Calculated properties

formula & case & method & remark & result \\
\hline
the aqueous cleavage of the Hf-O bond of Hf(OH)3-OZr(OH)3 (a cluster model of doped or mixed HfO2) by OH⁻ & 3 further explicit waters, etchant at 1 mol/L, hydrolysis & PBE0-D3(BJ)/SMD//B3LYP-D4 & this method missed its lab check; the metal has fewer neighbors than in many solids, so may react far more easily than its film; the metal may hold too few waters; ωB97M-V's barriers on metals are below measured ones; forms with a further bridge, which can be much lower, were left out & Gibbs free energy of activation ΔG‡ at 25 °C for the greatest climb from the reactants or any previously reached minimum 53.9 kJ/mol; log₁₀(k_TST/s⁻¹) per bond (25 °C, [etchant] = 1 M) 3.4 \\
OH⁻-induced splitting of the Ta–N bond in the oxidized tantalum nitride surface model TaO(OH)2-NHTaO(OH)2 under aqueous conditions & extra explicit H2O: 3, etchant: 1 mol/L, reaction type: hydrolysis & r²SCAN-D4/SMD//B3LYP-D4 & this method missed its lab check; the metal has fewer neighbors than in many solids, so may react far more easily than its film; the metal may hold too few waters; ωB97M-V's barriers on metals are below measured ones; forms with a further bridge, which can be much lower, were left out & Gibbs free energy of activation ΔG‡ at 25 °C for the greatest climb from the reactants or any previously reached minimum 37.6 kJ/mol; log₁₀(k_TST/s⁻¹) per bond (25 °C, [etchant] = 1 M) 6.2 \\
Si–C bond cleavage by aqueous F⁻ in the low-k organosilicate cluster model Si(OH)3-CH3 & plus 2 explicit H2O, etchant conc. 1 M, proceeding associatively & PBE0-D3(BJ)/SMD//B3LYP-D4 & this method missed its lab check & Gibbs free energy of activation ΔG‡ at 25 °C for the greatest climb from the reactants or any previously reached minimum 145.9 kJ/mol; log₁₀(k_TST/s⁻¹) per bond (25 °C, [etchant] = 1 M) -12.8 \\
aqueous Ge–Si oxidation reaction between Br2 and the GeH2(SiH3)–SiH3 molecular cluster model of SiGe & 3 additional explicit water molecules, 1 M etchant, single-step oxidation & ωB97M-V/SMD//B3LYP-D4 & this method missed its lab check; ωB97M-V's barriers for Ge and SiGe are far above those from measured etch rates & Gibbs free energy of activation ΔG‡ at 25 °C for the greatest climb from the reactants or any previously reached minimum 109.6 kJ/mol; log₁₀(k_TST/s⁻¹) per bond (25 °C, [etchant] = 1 M) -6.4; log_10 of the per-bond second-order Eyring rate constant (M⁻¹ s⁻¹) at 25 °C in the dilute limit -6.4 \\
Ge–Si oxidation reaction between HO2⁻ and the Ge(SiH3)F2–SiH3 molecular cluster model of SiGe in aqueous solution & 3 further explicit waters, etchant at 1 mol/L, a second alternative to the lowest path found, multistep oxidation & ωB97M-V/C-PCM//B3LYP-D4 & this method missed its lab check; rough, as a constrained structure stands in for a saddle; ωB97M-V's barriers for Ge and SiGe are far above those from measured etch rates & Gibbs free energy of activation ΔG‡ at 25 °C for the greatest climb from the reactants or any previously reached minimum 64.3 kJ/mol \\
Si-C oxidation in Si(OH)F2-CH3 (carbon-doped oxide low-k cluster model) by H2O2 with F⁻, aqueous & 3 additional explicit water molecules, 1 M preassociated etchant, stepwise oxidation & ωB97M-V/SMD//B3LYP-D4 & this method missed its lab check; probably too high, as this functional overestimates saddles with a long O-O bond & Gibbs free energy of activation ΔG‡ at 25 °C for the greatest climb from the reactants or any previously reached minimum 129.5 kJ/mol; log10 of the pseudo-first-order Eyring rate constant per bond in s⁻¹ at 25 °C and 1 mol/L preassociated etchant -9.9 \\
aqueous oxidation of the Si-Si bond of SiH(OSiH3)2-SiH3 (a cluster model of silicon's native oxide) by HO2⁻ & reactants plus 3 explicit H2O, etchant conc. 1 M, multistep oxidative route & PBE0-D3(BJ)/SMD//B3LYP-D4 & this method missed its lab check & Gibbs free energy of activation ΔG‡ at 25 °C for the greatest climb from the reactants or any previously reached minimum 25.3 kJ/mol; log₁₀(k_TST/s⁻¹) per bond (25 °C, [etchant] = 1 M) 8.4 \\
the aqueous cleavage of the Si-Si bond of SiH2F-SiH3 (a cluster model of silicon) by water (helped by H3PO4) & 3 further explicit waters, etchant at 1 mol/L, an alternative to the lowest path found, associative path & ωB97M-V/C-PCM//B3LYP-D4 & this method missed its lab check & Gibbs free energy of activation ΔG‡ at 25 °C for the greatest climb from the reactants or any previously reached minimum 113.9 kJ/mol \\
Si–N bond cleavage by aqueous H2F3⁻ in the silicon nitride cluster model Si(NH2)2(OH)-NH2 & extra explicit H2O: 3, etchant: 1 M, path: second alternative to the lowest found, mechanism: associative & DLPNO-CCSD(T)/CBS//B3LYP-D4 plus ωB97M-V/SMD solvation & this method missed its lab check; ωB97M-V's Si-N barriers are far below those from measured etch rates & Gibbs free energy of activation ΔG‡ at 25 °C for the greatest climb from the reactants or any previously reached minimum 35.5 kJ/mol \\
rupture of the B–O bond of BF2-OSi(OH)3 (a molecular model of borosilicate glass) by the H2PO4⁻ anion in water & plus 3 explicit H2O, etchant conc. 1 M, proceeding associatively & ωB97M-V/C-PCM//B3LYP-D4 & this method missed its lab check; rough, as its top isn't a saddle & Gibbs free energy of activation ΔG‡ at 25 °C for the greatest climb from the reactants or any previously reached minimum 75.6 kJ/mol; log₁₀(k_TST/s⁻¹) per bond (25 °C, [etchant] = 1 M) -0.5 \\
Hf–N bond cleavage in Hf(OH)3-NHHf(OH)3 (a cluster model of an oxidized hafnium nitride surface) by HF in aqueous solution & plus 3 explicit H2O, etchant conc. 1 M, route beginning with attachment of the incoming group to the metal & ωB97M-V/C-PCM//B3LYP-D4 & this method missed its lab check; the metal has fewer neighbors than in many solids, so may react far more easily than its film; the metal may hold too few waters; ωB97M-V's barriers on metals are below measured ones; forms with a further bridge, which can be much lower, were left out & Gibbs free energy of activation ΔG‡ at 25 °C for the greatest climb from the reactants or any previously reached minimum 82.3 kJ/mol; log₁₀(k_TST/s⁻¹) per bond (25 °C, [etchant] = 1 M) -1.6 \\
aqueous Ti-O scission with HF as the etching species (Ti(OH)3-OTi(OH)3 cluster for TiO2) & plus 4 explicit H2O, etchant conc. 1 M, route beginning with attachment of the incoming group to the metal & PBE0-D3(BJ)/SMD//B3LYP-D4 & this method missed its lab check; the metal has fewer neighbors than in many solids, so may react far more easily than its film; the metal may hold too few waters; ωB97M-V's barriers on metals are below measured ones; forms with a further bridge, which can be much lower, were left out & Gibbs free energy of activation ΔG‡ at 25 °C for the greatest climb from the reactants or any previously reached minimum 42.3 kJ/mol; log₁₀(k_TST/s⁻¹) per bond (25 °C, [etchant] = 1 M) 5.4 \\
cleavage of the Ti–O bond by aqueous F⁻ in the Ti(OH)3-OTi(OH)3 cluster model of TiO2 & +1 explicit H₂O, etchant 1 mol/L, metal coordinates the incoming group first & ωB97M-V/C-PCM//B3LYP-D4 & this method missed its lab check; the metal has fewer neighbors than in many solids, so may react far more easily than its film; the metal may hold too few waters; with so few waters the barrier may be far off; ωB97M-V's barriers on metals are below measured ones; forms with a further bridge, which can be much lower, were left out & Gibbs free energy of activation ΔG‡ at 25 °C for the greatest climb from the reactants or any previously reached minimum 38.9 kJ/mol; log₁₀(k_TST/s⁻¹) per bond (25 °C, [etchant] = 1 M) 6.0 \\
cleavage of the Ti-O bond in Ti(OSiH3)2(OH)-OSiH3 (a model cluster for Ti silicate) by aqueous HF & plus 3 explicit H2O, etchant conc. 1 M, route beginning with attachment of the incoming group to the metal & PBE0-D3(BJ)/SMD//B3LYP-D4 & this method missed its lab check; the metal has fewer neighbors than in many solids, so may react far more easily than its film; the metal may hold too few waters; ωB97M-V's barriers on metals are below measured ones; forms with a further bridge, which can be much lower, were left out & Gibbs free energy of activation ΔG‡ at 25 °C for the greatest climb from the reactants or any previously reached minimum 46.7 kJ/mol; log₁₀(k_TST/s⁻¹) per bond (25 °C, [etchant] = 1 M) 4.6 \\
aqueous cleavage of the Si-N bond of Si(OPO(OH)2)(OH)2-NHSiH3 (a cluster model of nitride in phosphoric acid) by H2F3⁻ & plus 3 explicit H2O, etchant conc. 1 M, proceeding associatively & ωB97M-V/SMD//B3LYP-D4 & this method missed its lab check; ωB97M-V's Si-N barriers are far below those from measured etch rates & Gibbs free energy of activation ΔG‡ at 25 °C for the greatest climb from the reactants or any previously reached minimum 17.4 kJ/mol; log₁₀(k_TST/s⁻¹) per bond (25 °C, [etchant] = 1 M) 9.7 \\
hydrolytic cleavage of the cadmium–selenium bond of the CdSe model compound Cd(OH)(H2O)2-SeH by H2O in an aqueous medium & extra explicit H2O: 3, medium: pure water, reaction: hydrolysis & PBE0-D3(BJ)/SMD//B3LYP-D4 & this method missed its lab check; the metal has fewer neighbors than in many solids, so may react far more easily than its film; the metal may hold too few waters; ωB97M-V's barriers on metals are below measured ones & Gibbs free energy of activation ΔG‡ at 25 °C for the greatest climb from the reactants or any previously reached minimum 63.6 kJ/mol; base-10 logarithm of the per-bond Eyring rate (s⁻¹) in neat water at 25 °C 1.6 \\
water attack on SiH3-OH with Si–O bond rupture under aqueous conditions & extra explicit H2O: 3, medium: pure water, mechanism: direct with no adduct, not the lowest path found & DLPNO-CCSD(T)/CBS//B3LYP-D4 plus ωB97M-V/SMD solvation & this method missed its lab check & Gibbs free energy of activation ΔG‡ at 25 °C for the greatest climb from the reactants or any previously reached minimum 108.4 kJ/mol \\
aqueous oxidation of the Si-Si bond of SiH2(NH2)-SiH3 (a cluster model of silicon-rich nitride) by H2O2 & 3 additional explicit waters, etchant concentration 1 mol L⁻¹, via a stepwise oxidation mechanism, not the lowest route located & LC-ωPBE-D3(BJ)/SMD//B3LYP-D4 & this method missed its lab check; rough, as a constrained structure stands in for a saddle & Gibbs free energy of activation ΔG‡ at 25 °C for the greatest climb from the reactants or any previously reached minimum 87.1 kJ/mol \\
rupture of the B–O bond of BF2-OSi(OH)3 (a molecular model of borosilicate glass) by the H2F3⁻ anion in water & plus 3 explicit H2O, etchant conc. 1 M, proceeding associatively & r²SCAN-D4/SMD//B3LYP-D4 & this method missed its lab check & overall free-energy barrier ΔG‡ (25 °C, largest climb from the reactants or any earlier minimum, even an off-pathway one) 94.4 kJ/mol; log₁₀(k_TST/s⁻¹) per bond (25 °C, [etchant] = 1 M) -3.7 \\
Si-C bond scission of SiF3-CH2OH by water in aqueous solution (cluster model of an as-made or plasma-exposed low-k film) & associative mechanism in pure water, 3 extra explicit H2O, alternative to the lowest-energy path found & ωB97M-V/C-PCM//B3LYP-D4 & this method missed its lab check & Gibbs free energy of activation ΔG‡ at 25 °C for the greatest climb from the reactants or any previously reached minimum 144.6 kJ/mol \\
cleavage of the Sc–O bond by aqueous F⁻ in the Sc(OH)F(H2O)-OSc(OH)2(H2O) cluster model of Sc2O3 & plus 3 explicit H2O, etchant conc. 1 M, route beginning with attachment of the incoming group to the metal & LC-ωPBE-D3(BJ)/SMD//B3LYP-D4 & this method missed its lab check; the metal has fewer neighbors than in many solids, so may react far more easily than its film; the metal may hold too few waters; ωB97M-V's barriers on metals are below measured ones; forms with a further bridge, which can be much lower, were left out & Gibbs free energy of activation ΔG‡ at 25 °C for the greatest climb from the reactants or any previously reached minimum 41.1 kJ/mol; log₁₀(k_TST/s⁻¹) per bond (25 °C, [etchant] = 1 M) 5.6 \\
the aqueous oxidation of the Si-H bond of Si(SiH3)F2-H (a cluster model of silicon) by H2O2 with F⁻ & 3 further explicit waters, etchant at 1 mol/L, its parts already together, multistep oxidation & ωB97M-V/SMD//B3LYP-D4 & this method missed its lab check & overall free-energy barrier ΔG‡ (25 °C, largest climb from the reactants or any earlier minimum, even an off-pathway one) 84.1 kJ/mol; log10 of the pseudo-first-order Eyring rate constant per bond in s⁻¹ at 25 °C and 1 mol/L preassociated etchant -1.9 \\
the aqueous cleavage of the Si-O bond of Si(OH)3-OSi(CH3)3 (a cluster model of a silylated oxide or low-k film) by water & 3 further explicit waters, in pure water, associative path & LC-ωPBE-D3(BJ)/SMD//B3LYP-D4 & this method missed its lab check & Gibbs free energy of activation ΔG‡ at 25 °C for the greatest climb from the reactants or any previously reached minimum 98.4 kJ/mol; base-10 logarithm of the per-bond Eyring rate (s⁻¹) in neat water at 25 °C -4.4 \\
aqueous cleavage of the Si-O bond of SiH2(SiH3)-OH (a cluster model of silicon) by OH⁻ & plus 3 explicit H2O, etchant conc. 1 M, proceeding associatively & DLPNO-CCSD(T)/CBS//B3LYP-D4 plus ωB97M-V/SMD solvation & this method missed its lab check & Gibbs free energy of activation ΔG‡ at 25 °C for the greatest climb from the reactants or any previously reached minimum 58.9 kJ/mol; log₁₀(k_TST/s⁻¹) per bond (25 °C, [etchant] = 1 M) 2.5 \\
H3PO4-promoted Si–O bond cleavage by water in the aluminum silicate cluster SiF3-OAl(OH)2(H2O) in aqueous solution & plus 3 explicit H2O, etchant conc. 1 M, proceeding associatively & LC-ωPBE-D3(BJ)/SMD//B3LYP-D4 & this method missed its lab check; the metal has fewer neighbors than in many solids, so may react far more easily than its film; the metal may hold too few waters; forms with a further bridge, which can be much lower, were left out & Gibbs free energy of activation ΔG‡ at 25 °C for the greatest climb from the reactants or any previously reached minimum 47.1 kJ/mol; log₁₀(k_TST/s⁻¹) per bond (25 °C, [etchant] = 1 M) 4.5 \\
Si–N bond scission in SiF3-N(CH3)SiH3, a molecular model of SiCN, via acidic hydrolysis with H3O⁺ in water & plus 3 explicit H2O, etchant conc. 1 M, proceeding associatively on a path other than the lowest found & ωB97M-V/SMD//B3LYP-D4 & this method missed its lab check; rough, as a constrained structure stands in for a saddle; ωB97M-V's Si-N barriers are far below those from measured etch rates & Gibbs free energy of activation ΔG‡ at 25 °C for the greatest climb from the reactants or any previously reached minimum 64.6 kJ/mol \\
the aqueous cleavage of the Si-O bond of Si(OSiH3)3-OSiH3 (a cluster model of SiO2) by H3PO4 with H3O⁺ & 3 further explicit waters, etchant at 1 mol/L, its parts already together, associative path & r²SCAN-D4/SMD//B3LYP-D4 & this method missed its lab check & Gibbs free energy of activation ΔG‡ at 25 °C for the greatest climb from the reactants or any previously reached minimum 87.8 kJ/mol; log10 of the pseudo-first-order Eyring rate constant per bond in s⁻¹ at 25 °C and 1 mol/L preassociated etchant -2.6 \\
OH⁻-mediated Ge–Si bond breaking with N(CH3)4⁺ participation in the SiGe model compound GeH(SiH3)(OH)-SiH3 in water & associative mechanism, not the lowest pathway located, 3 additional explicit waters, preformed etchant complex at 1 mol/L & PBE0-D3(BJ)/SMD//B3LYP-D4 & this method missed its lab check; the vibrations don't confirm a saddle; ωB97M-V's barriers for Ge and SiGe are far above those from measured etch rates & Gibbs free energy of activation ΔG‡ at 25 °C for the greatest climb from the reactants or any previously reached minimum 82.9 kJ/mol \\
the aqueous oxidation of the Ge-Si bond of GeH(SiH3)(OH)-SiH3 (a cluster model of SiGe) by H2O2 with HCl & 3 further explicit waters, etchant at 1 mol/L, its parts already together, an alternative to the lowest path found, multistep oxidation & ωB97M-V/C-PCM//B3LYP-D4 & this method missed its lab check; ωB97M-V's barriers for Ge and SiGe are far above those from measured etch rates & Gibbs free energy of activation ΔG‡ at 25 °C for the greatest climb from the reactants or any previously reached minimum 82.7 kJ/mol \\
HO2⁻-mediated cleavage of the Si-N bond of the silicon nitride cluster model Si(NH2)(OH)2-NH2 in water, the O-O bond of HO2⁻ staying intact & plus 3 explicit H2O, etchant conc. 1 M, proceeding associatively & ωB97M-V/C-PCM//B3LYP-D4 & this method missed its lab check; ωB97M-V's Si-N barriers are far below those from measured etch rates & Gibbs free energy of activation ΔG‡ at 25 °C for the greatest climb from the reactants or any previously reached minimum 31.0 kJ/mol; log₁₀(k_TST/s⁻¹) per bond (25 °C, [etchant] = 1 M) 7.4 \\
Ti–N bond cleavage in Ti(OH)3-NH2 (a cluster model of an oxidized titanium nitride surface) by H3PO4 in aqueous solution & plus 3 explicit H2O, etchant conc. 1 M, route beginning with attachment of the incoming group to the metal & r²SCAN-D4/SMD//B3LYP-D4 & this method missed its lab check; the metal has fewer neighbors than in many solids, so may react far more easily than its film; the metal may hold too few waters; ωB97M-V's barriers on metals are below measured ones & Gibbs free energy of activation ΔG‡ at 25 °C for the greatest climb from the reactants or any previously reached minimum 45.8 kJ/mol; log₁₀(k_TST/s⁻¹) per bond (25 °C, [etchant] = 1 M) 4.8 \\
the aqueous cleavage of the Ga-As bond of Ga(OH)2(H2O)-AsH2 (a cluster model of GaAs) by HF & no further explicit waters, etchant at 1 mol/L, a path on which the metal first binds the new group & ωB97M-V/SMD//B3LYP-D4 & this method missed its lab check; the metal has fewer neighbors than in many solids, so may react far more easily than its film; the metal may hold too few waters; ωB97M-V's barriers on metals are below measured ones & Gibbs free energy of activation ΔG‡ at 25 °C for the greatest climb from the reactants or any previously reached minimum 88.3 kJ/mol; log₁₀(k_TST/s⁻¹) per bond (25 °C, [etchant] = 1 M) -2.7 \\